Simulation summary

| crystal | symmetry | system | measured | theory | remark | result |
|---|---|---|---|---|---|---|
| thortveitite (scandium disilicate) | C2/m | Ti substitutional on Sc (Ti_Sc), 1 of 10 replaced | - | HSE06 | doubtful | calculated largest spacing between adjacent energy levels near the Fermi level 3.337 eV |
| monoclinic Ba2LaNbO6(010) slab | C2/m | film thickness 9.2 Å | - | PBE | - | ionization energy 5.01 eV |
| tetragonal strontium stannate | - | - | SrSnO3 (perovskite, Pnma): density = 6.434 g/cm³ (from unit-cell volume) | PBE | - | cell length a 5.734 angstrom; unit cell dimension c 8.336 angstrom; crystallographic density D_x 6.163 g cm⁻³; average nearest-neighbor distance ⟨d_NN⟩ 2.186 angstrom; avg. distance from Sn to its 6 NNs 2.081 angstrom |
| hexagonal ordered Ta0.5Nb0.5N | P-6m2 | O substitutional on N (O_N), 1 of 24 replaced | - | r2SCAN | - | cell length a 2.957 angstrom; unit cell dimension c 5.624 angstrom; mean distance between the dopant and its 6 nearest neighbours 2.248 angstrom; volume change per atom 0.207 % |
| cubic CsRbPtI6 | F-43m | - | - | r2SCAN | - | elastic Debye temperature θ_D 101.4 K |
| cubic B4P3N | P-43m | - | - | PBEsol | doubtful: it includes the strain energy of another functional's geometry | E_mix (ref. BN and BP, both F-43m) 342.9 meV per atom |
| BN | P-6m2 | sheet, 4 layers | BN (cubic, F-43m): electron affinity = -0.3 eV | rVV10 | doubtful | EA 1.61 eV |
| trigonal Ga3PAsSb(11-20) slab | P3m1 | film thickness 8.1 Å | - | PBEsol | - | surface formation energy 0.58 J/m2 |